Compound & Space group & System & Theory & Remark & Substitution energy [eV] \\
\hline
Ge$_{3}$Si$_{2}$ & Cm & tin on the germanium site ($\mathrm{Sn_{Ge}}$) (site 6 of 6), on 1 of 18 sublattice sites & PBEsol & - & 0.36 \\
Ge$_{11}$Si & P1 & aluminum on the germanium site ($\mathrm{Al_{Ge}}$) (site 3 of 11), on 1 of 22 sublattice sites & PET-MAD-S 1.6 (machine-learned potential) & - & -0.04 \\
C15b Laves phase CaMgNi$_{4}$ & - & cadmium on the magnesium site ($\mathrm{Cd_{Mg}}$), on 1 of 4 sublattice sites & PBE & doubtful: it includes the strain energy of another functional's geometry & 0.20 \\
HfZrSi$_{2}$O$_{8}$ & I-4 & indium on the silicon site ($\mathrm{In_{Si}}$) (site 1 of 2), on 1 of 4 sublattice sites & LAK & doubtful: it includes the strain energy of another functional's geometry & 6.07 \\